PBEsol gives Zr2Si3C3Sn2 (P3m1) (at 2 GPa) an electronic density of states near the Fermi level (within about 0.2 eV) of 0.521 states/eV per atom.

PET-OMat-S (machine-learned potential) gives Fe2CoPt2Ni3 (Pmm2) a Voigt–Reuss–Hill shear modulus of 93.18 GPa and a modulus of elasticity (Hill average) of 225.7 GPa.

PBE gives cristobalite-type boron arsenate (I-4) a static dielectric constant ε0 of 5.8.

Experiment gives unstrained MgTe (β, wurtzite, P63mc) a band gap of 3.49 eV (direct). HSEsol predicts that wurtzite MgTe (P63mc) (-3.6% biaxial strain in the (0001) plane, other dimensions held) has a computed Eg of 3.40 eV.

PBE gives 2H-SiGe a Voigt–Reuss–Hill shear modulus of 55.08 GPa, a modulus of elasticity (Hill average) of 132.7 GPa and a ΔE (vs. Pmc21 phase) of 22.07 meV/atom.

PET-OMat-S (machine-learned potential) gives In3Al2BN6 (P31m) a Voigt–Reuss–Hill shear modulus of 79.10 GPa, a modulus of elasticity (Hill average) of 203.7 GPa, an elastic stiffness constant C11 of 252.4 GPa, an elastic stiffness constant C12 of 116.2 GPa, an elastic stiffness constant C13 of 82.54 GPa and an elastic stiffness constant C33 of 380.0 GPa.

HSE06 gives BaLuO2I (Cmcm) (on the lattice of BaBiO2I) a computed smallest direct gap of 4.090 eV.

PBEsol0 gives HfZr2TiO8 (C222) (-0.8% uniaxial strain along [001]) a computed Eg of 5.33 eV.

PBE gives Li2TaNbO6 (R3) a volume per atom of 10.8 Å³/atom.

PBE predicts that a 2D sheet of W2S3Se (remark: doubtful) has an EA of 4.01 eV.

r2SCAN gives CrMnAs2 (P-3m1) an electronic density of states near the Fermi level (within about 0.2 eV) of 0.417 states/eV per atom, an avg. Fermi velocity vF of 5.369 10⁵ m/s, a spin polarization around the Fermi energy of 19.96 % and a largest local magnetic moment (spin contribution) of 3.546 μ_B.

SevenNet-0+D3(BJ) (machine-learned potential) gives rock-salt gallium(III) nitride (-1.5% biaxial strain in the (001) plane) an energy relative to the unstrained structure of 3.405 meV/atom and an average in-plane stress (σxx + σyy)/2 (tensile > 0) of -3.890 GPa.

WC gives Cd3SnTe4 (R3m) (on the lattice of SnGe3Te4) an electronic density of states near the Fermi level (within about 0.2 eV) of 0.210 states/eV per atom.

PBE predicts that Bi2RuFeO6 (C2/m) has a total magnetic moment per atom of 0.52 μB/atom.

PBEsol predicts that Ni2CuSn (Ama2) (+1% biaxial strain in the (001) plane) has an a of 4.279 angstrom, a cell length b of 9.315 angstrom, a unit-cell parameter c of 5.201 angstrom, a volumetric mass density of 9.602 g/cm3, an average nearest-neighbor distance ⟨dNN⟩ of 2.522 angstrom and a smallest first-neighbour distance of copper of 2.492 angstrom.

PBEsol predicts that Sn2Ge5Si (P3m1) (-1.6% biaxial strain in the (0001) plane) (remark: doubtful) has an energy relative to the unstrained structure of 6.440 meV/atom.